O DB back-bonded to one Si near SiO2/Si(001), structure model 3, 5.4 Å into the amorphous SiO2 from interface 1 by TASK (remark: one site in one model; one charge is only metastable; the same calculation in HSE06 missed its lab check) → (0/-1) charge transition level above the Si VBM -0.59 eV